Simulation summary

| formula | space group | system | functional | remark | result | experimental value |
|---|---|---|---|---|---|---|
| Mg3TeO6 | R-3 | - | DFT (r2SCAN) | - | donor level depth EC − ED (hydrogenic model) 115.1 meV; effective Bohr radius of a hydrogenic donor 7.4 angstrom; static dielectric constant for point-charge screening 8.5 | - |
| La4PtSe3 | R-3m | - | hybrid DFT (HSE06) | - | calculated VBM–CBM gap 0.00 eV | - |
| LuAlO3 | Pnma | (120) surface | r²SCAN+rVV10 | - | E_surf 2.18 J/m2 | - |
| TlBiS2 | P-1 | no spin | DFT (r2SCAN) | - | calculated VBM–CBM gap 1.32 eV | TlBiS2 (R-3m): band gap = 0.4 eV |
| luzonite-type Ga0.75Al0.25As | - | Si_Ga center | a hydrogen-like model (on r²SCAN's band mass) | a hydrogen-like estimate | donor ionisation energy (EC − ED) 0.01 eV; deepest defect energy level (above the VBM or below the CBM, whichever is closer) 0.01 eV | - |
| Ag3SnSe4 | I-42m | - | r²SCAN+rVV10 | - | total magnetic moment per atom 0.00 Bohr magnetons per atom | - |
| MgB | R-3m | - | DFT (r2SCAN) | - | total magnetic moment per atom 0.00 Bohr magnetons per atom | - |
| Ga4GeSb2Se | I-42m | - | hybrid DFT (HSE06) | - | calculated direct band gap 0.66 eV; calculated Eg (with SOC) 0.46 eV | - |
| Zn16O15Se | Cm | - | DFT (r2SCAN) | - | calculated VBM–CBM gap 1.13 eV | - |
| wolframite-type ScTaO4 | - | - | DD-r²SCANH with spin-orbit coupling | - | calculated VBM–CBM gap 6.61 eV | - |
| LiTl | Pm-3m | (110) surface | DFT (r2SCAN) | - | work function 3.56 eV | - |
| Sc2O(0001) surface | R-3m | - | r²SCAN+rVV10 | - | E_surf 1.10 J/m2 | - |
| K2ZnSiO4 | Pca21 | - | a calculation of effective masses (r²SCAN on HSE06's structure, without spin-orbit coupling) | - | electron density-of-states effective mass 0.45 m₀; density of states effective mass of holes mdh 18.50 m₀; average hole effective mass 22.23 m₀; closest approach in energy of the next band to the lowest conduction band in the vicinity of the CBM 0.60 eV; smallest principal value of the conduction-band effective mass tensor 0.45 m₀; maximum directional electron effective mass 0.46 m₀ | - |
| Lu6In5AlO18 | Cm | - | r²SCANh | - | calculated VBM–CBM gap 3.38 eV | - |
| CuSn12Si16As3 | P1 | - | DFT (r2SCAN) | - | total magnetic moment per atom 0.00 Bohr magnetons per atom | - |
| AgMg2InTe4(211) surface | I-42m | - | r²SCAN+rVV10 | - | E_surf 0.53 J/m2 | - |
| PdHfTe2 | Pmna | - | r²SCAN+rVV10 | - | calculated VBM–CBM gap 0.00 eV | - |
| ordered Cd0.5Zn0.5Te | I-42d | - | r²SCAN+rVV10 | - | lowest antisite pair formation energy 0.10 eV | - |
| pyrite-type MgTe2(100) surface | - | - | G0W0 from r²SCAN, with the vacuum from r²SCAN | - | E_vac − E_VBM at the G0W0 level 6.12 eV; electron affinity from one-shot GW 3.90 eV | - |
| LiTa3O8 | C2/c | - | hybrid DFT (HSE06) | - | calculated VBM–CBM gap 4.95 eV | - |
| MgC20N2F28 | P-1 | - | r²SCAN+rVV10 | - | crystal lattice energy 193.8 kJ mol⁻¹; crystal lattice energy with the vdW correction omitted 48.8 kJ mol⁻¹ | - |
| Pb7Bi4Se13 | C2/m | neutral V_Se center | DFT (r2SCAN) | - | change in total cell magnetization due to one vacancy 0.00 μ_B | - |
| CaLaPt2 | Amm2 | - | DFT (r2SCAN) | - | crystallographic density Dx 9.83 g/cm^3; decomposition energy (negative if stable) -26 meV/atom; cohesive energy 5.49 eV atom⁻¹; total DOS at the Fermi energy 0.48 per eV per atom | - |
| YSc2Mg2 | I4/mmm | - | DFT (r2SCAN) | - | heat of formation -0.04 eV atom⁻¹ | - |
| Cs3PrO3 | C2/m | - | r²SCAN0 | - | crystallographic density Dx 4.91 g/cm^3; decomposition energy (negative if stable) 69 meV/atom | - |
| ordered CaMg0.5Zn0.5 | Cmcm | - | DFT (r2SCAN) | - | average formation energy E_f for a vacancy set 1.00 eV | - |
| NiHfF6 | R-3 | - | r²SCAN+U | - | K0 15 GPa | - |
| TlSbP2Se6 | P21 | - | r²SCAN+rVV10 | - | elastic shear modulus 10 GPa; elastic modulus (E) 26 GPa | - |
| B1 ScS(100) surface | - | - | DFT (PBEsol) | - | E_surf 0.60 J/m2 | - |
| Ga2SbP | I-42d | - | hybrid DFT (HSE06) | - | calculated direct band gap 1.71 eV | - |
| TaRu3(111) surface | Pm-3m | - | the study of adsorption in the RPA (on RPBE's orbitals and structures) | - | RPA energy of CO bound to a single surface atom minus that at its lowest-energy other site 0.11 eV | - |
| MoGeAs | C2/m | (001) surface | DFT (r2SCAN) | - | E_surf 1.36 J/m2 | - |